When cesium rubidium rhodium fluoride (Cs2RbRhF6) (Fm-3m, #225) is calculated with r²SCAN, the electron density of states mass is 7.8 m_e, the effective density of conduction states at 300 K is 5.5e+20 per cm³, the distance to the next conduction band is 0.00 eV, the hole mass is 42 m_e and the distance to the next valence band is 0.00 eV.

When intermetallic Fe2Pt3Al (Cmmm, #65) is calculated with r²SCAN, the elastic constant (C11) is 307 GPa, the elastic constant (C12) is 182 GPa, the elastic constant (C13) is 157 GPa, the elastic constant (C22) is 303 GPa, the elastic constant (C23) is 156 GPa and the elastic constant (C33) is 311 GPa.

We ran r²SCAN + spin-orbit coupling on strontium copper arsenide (SrCuAs) (P6_3/mmc, #194) and found that its valence spin splitting is 0.00 meV, its valence spin splitting coefficient α is 0.00 eV Å, its conduction spin splitting is 0.00 meV and its conduction spin splitting coefficient α is 0.00 eV Å.

When LaMgPt2Al (I-4m2) is calculated with r²SCAN, the nearest neighbours (Mg–Pt) is 2.60 Å, the nearest neighbours (Pt–Al) is 2.60 Å and the nearest neighbours (La–Pt) is 3.24 Å.

When Rh2TeSeBr2 (Cm, #8) is calculated with r²SCAN+rVV10, the formation energy is -0.54 eV per atom.

When intermetallic Mg2ZrZn9 (R-3m, #166) is calculated with r²SCAN, the interband ε2 (3 eV) is 26 and the interband ε2 (5 eV) is 4.6.

We ran r²SCAN+U on lithium yttrium iron oxide (LiY2FeO6) (R-3, #148) and found that its nearest neighbours (Fe–O) is 1.84 Å, its nearest neighbours (Li–O) is 2.00 Å and its nearest neighbours (Y–O) is 2.24 Å.

When Rh5Ga3 (Cmmm) is calculated with r²SCAN, the bulk modulus is 219 GPa.